First-principles data

According to HSE06 ΔSCF on r²SCAN+rVV10 geometries, a C atom (in C3H7ClSi; bonded to 3 H and C) of the adsorbed product of the step O-H* + O-Si(nPr)Cl2* → (O)2Si(nPr)Cl* + HCl (earlier: Si(nPr)Cl3 binds at O-H and loses Cl as HCl) on non-crystalline SiO₂ carrying 4.1 OH per nm² of surface (coverage 0.69 per nm²) (remark: its lab check passed, but had no case like this; one small patch, and a learned potential made the glass; the surface is metastable, as it has a lower form; the product may have lower forms) has a C 1s binding energy (referenced to the vacuum level of the adsorbate-free surface, calibrated to one measured line) of 290.37 eV.
At the PBEsol ΔSCF on r²SCAN+rVV10 geometries level, a C atom (bonded to 3 H and Al; one of 2 alike) of intact adsorbed AlMe2Cl on Ru(0001) with a quarter monolayer of atomic oxygen adsorbed at hcp hollows in a (2×2) arrangement (coverage 0.99 per nm²) (remark: its lab check passed, but had no case like this) shows a BE(C 1s) relative to the Fermi edge with single-line experimental calibration of 282.83 eV.
At the PBEsol ΔSCF on r²SCAN+rVV10 geometries level, a C atom (in C2H4O; bonded to H, O and C, and to N of the surface) of reacted MeCHO (turned into C2H6NO (with NH2 from the slab, on Si)) on amorphous Si2N2O with 1.7 NH2, 3.4 OH and 3.4 NH per nm² (coverage 0.85 per nm²) (remark: its lab check passed, but had no case like this; one small patch, and a learned potential made the glass; the surface is metastable, as it has a lower form; other products may be lower) shows a C 1s binding energy (referenced to the vacuum level of the adsorbate-free surface, calibrated to one measured line) of 292.47 eV.
At the HSE06 ΔSCF on r²SCAN+rVV10 geometries level, a C atom (in C10H24MoN3; bonded to N and 3 C; C-N 1.44 Å, C-C 1.53 to 1.54 Å) of the adsorbed product of the step O-H* + Mo(NtBu)2(NMe2)2 → O-Mo(NtBu)2(NMe2)* + HNMe2 on hydroxylated monoclinic HfO₂(-111) surface (2.3 terminal OH/nm², 2.3 bridging OH/nm²) (coverage 0.76 per nm²) (remark: its lab check passed, but had no case like this; the product may have lower forms) shows a C 1s binding energy (referenced to the vacuum level of the adsorbate-free surface, calibrated to one measured line) of 291.48 eV.
At the HSE06 ΔSCF on r²SCAN+rVV10 geometries level, a C atom (bonded to 2 O, and to O of the surface) of intact adsorbed CO2 on non-crystalline InGaZnO₄ carrying 6.9 OH per nm² of surface (coverage 0.86 per nm²) (remark: its lab check passed, but had no case like this; one small patch, and a learned potential made the glass; the surface is metastable, as it has a lower form; at best metastable, as a reacted form is lower; a bond of the surface opens) shows a C 1s binding energy (referenced to the vacuum level of the adsorbate-free surface, calibrated to one measured line) of 294.55 eV.
At the RPBE ΔSCF on r²SCAN+rVV10 geometries level, a C atom (bonded to 3 H and N; one of 6 alike) of gaseous tris(dimethylamido)(methyl)tin (SnMe(NMe2)3) (isolated molecule) shows a C 1s XPS binding energy on the vacuum scale with single-line experimental calibration of 290.77 eV and a C 1s core-level shift with respect to C bound to 4 H atoms in gaseous CH₄ of -0.07 eV.
According to r²SCAN ΔSCF on r²SCAN+rVV10 geometries, a C atom (in CO; bonded to O, and to 2 Ru of the surface) of reacted tricarbonyl(2,3-dimethylbutadiene)ruthenium (split into C8H10O2Ru (on Al and Ru) and CO (on Ru)) on clean (110) surface of RuAl (coverage 1.00 per nm²) (remark: its lab check passed, but had no case like this; other products may be lower) has a BE(C 1s) relative to the Fermi edge with single-line experimental calibration of 285.43 eV.
According to RPBE ΔSCF on r²SCAN+rVV10 geometries, a C atom (bonded to 3 H and C) of intact adsorbed BuSH on bare Ir(111) (coverage 0.98 per nm²) (remark: its lab check passed, but had no case like this) has a BE(C 1s) relative to the Fermi edge with single-line experimental calibration of 284.28 eV.
At the r²SCAN ΔSCF on r²SCAN+rVV10 geometries level, a C atom (bonded to 3 H and C; C-C 1.54 Å) of intact adsorbed AlEt3 on bare CoSi2(111), ending in a Si-Co-Si trilayer (coverage 0.91 per nm²) (remark: its lab check passed, but had no case like this; at best metastable, as a reacted form is lower) shows a BE(C 1s) relative to the Fermi edge with single-line experimental calibration of 284.14 eV.
According to HSE06 ΔSCF on r²SCAN+rVV10 geometries, a C atom (in C2H5S; bonded to 3 H and C) of the adsorbed product of the step OH* + EtSH → SEt* + H2O on OH-terminated anatase TiO₂(001) (4.7 terminal OH nm⁻²) (coverage 0.78 per nm²) (remark: its lab check passed, but had no case like this; the real surface's full reconstruction is left out; the product may have lower forms) has a C 1s binding energy (referenced to the vacuum level of the adsorbate-free surface, calibrated to one measured line) of 289.85 eV.
According to HSE06 ΔSCF on r²SCAN+rVV10 geometries, a C atom (bonded to O and Ru; one of 2 alike) of intact adsorbed RuCpEt(CO)2 on non-crystalline Al₂O₃ carrying 7.2 OH per nm² of surface (coverage 0.90 per nm²) (remark: its lab check passed, but had no case like this; one small patch, and a learned potential made the glass; the surface is metastable, as it has a lower form) has a C 1s binding energy (referenced to the vacuum level of the adsorbate-free surface, calibrated to one measured line) of 293.08 eV.
At the HSE06 ΔSCF on r²SCAN+rVV10 geometries level, a C atom (in C6O6W; bonded to O and W; 1.7 Å above the adsorbate-free surface's top heavy atom; one of 4 alike) of reacted W(CO)6 (inserted into a surface Si-N bond) on amorphous Si₃N₄ with NH₂ and NH surface densities of 4.3 and 4.3 nm⁻², respectively (coverage 0.86 per nm²) (remark: its lab check passed, but had no case like this; one small patch, and a learned potential made the glass; the surface is metastable, as it has a lower form; other products may be lower) shows a C 1s binding energy (referenced to the vacuum level of the adsorbate-free surface, calibrated to one measured line) of 290.75 eV.
At the HSE06 ΔSCF on r²SCAN+rVV10 geometries level, a C atom (bonded to 3 H and N; one of 8 alike) of intact adsorbed Zr(NMe2)4 on Si(100)-(2×1), with one OH and one H on each dimer, and every OH on the same side of the row (coverage 0.85 per nm²) (remark: its lab check passed, but had no case like this; at best metastable, as a reacted form is lower) shows a C 1s binding energy (referenced to the vacuum level of the adsorbate-free surface, calibrated to one measured line) of 289.61 eV.
At the r²SCAN ΔSCF on r²SCAN+rVV10 geometries level, a C atom (in C7H12NOZr; bonded to 3 H and N; one of 2 alike) of the adsorbed product of the step O-Zr(C5H5)(NMe2)2* + H2O → O-Zr(C5H5)(NMe2)(OH)* + HNMe2 (earlier: ZrCp(NMe2)3 binds at O-H and loses NMe2 as HNMe2) on hydroxylated monoclinic ZrO2(-111), with 4.5 bridging OH per nm² (coverage 0.75 per nm²) (remark: its lab check passed, but had no case like this; the product may have lower forms) shows a C 1s binding energy (referenced to the vacuum level of the adsorbate-free surface, calibrated to one measured line) of 290.02 eV.
At the RPBE ΔSCF on r²SCAN+rVV10 geometries level, a C atom (bonded to 2 H, C and I) of intact adsorbed EtI on Mo(110) (clean surface) (coverage 0.89 per nm²) (remark: its lab check passed, but had no case like this; at best metastable, as a reacted form is lower) shows a BE(C 1s) relative to the Fermi edge with single-line experimental calibration of 283.78 eV.
At the RPBE ΔSCF on r²SCAN+rVV10 geometries level, a C atom (bonded to 3 H and C; one of 9 alike) of gaseous tris(tert-butyl)aluminium (Al(tBu)3) (isolated molecule) (remark: its lab check passed, but lacked some of these elements) shows a C 1s XPS binding energy on the vacuum scale with single-line experimental calibration of 290.00 eV and a C 1s core-level shift with respect to C bound to 4 H atoms in gaseous CH₄ of -0.84 eV.